Calculated properties

| Crystal | System | Functional | Remark | log10 of the reverse-reaction rate per second with zero-point vibrational energy correction, 125 °C | log10 of the reverse-reaction rate per second with zero-point vibrational energy correction, 400 °C |
|---|---|---|---|---|---|
| undercoordinated Ge atom (three bonds to Si, one dangling bond) near the boundary between SiO2 and the (001) surface of relaxed Si0.75Ge0.25 | 0.5 Å into the Si0.75Ge0.25 from interface 2, total charge 0, reaction: Ge• + H2O → Ge-OH + H | HSE06 + transition-state theory with a kT/h prefactor | one path at one site in one model; the released atom ends up bonded, not free; an end point may not be fully relaxed; not checked against measurements | 5.2 | 8.6 |
| an O vacancy near the interface of GeO2 on Ge(001) | 2.1 Å into the amorphous GeO2 from interface 1, total charge 0, reaction: Ge-Ge + HF → Ge-F + H-Ge | HSE06 + transition-state theory with a kT/h prefactor | one path at one site in one model; not checked against measurements | -6.0 | 2.0 |
| O vacancy near the interface of HfO2/SiO2 on Si(110) | 0.4 Å into the amorphous SiO2 from interface 3, the second interface of SiO2 with HfO2, total charge 0, reaction: Si-Si + H2 → Si-H + H-Si | HISS + transition-state theory with a kT/h prefactor | one path at one site in one model; not checked against measurements | -20.6 | -6.7 |
| an O vacancy near the interface of nitrided SiO2 on the polar faces of 4H-SiC | 0.6 Å into the amorphous SiO2 from interface 2, the C face, (000-1), of 4H-SiC against nitrided SiO2, total charge 0, reaction: Si-C + H2O → Si-OH + H-C | r2SCAN + transition-state theory with a kT/h prefactor | one path at one site in one model; an end point may not be fully relaxed; may include a change elsewhere in the stack; not checked against measurements | -12.0 | -1.6 |